According to RPA on RPBE's orbitals, for r2SCAN's lowest face, VMo (Pm-3m) has a surface energy γ (RPA) of 3.05 J m-2.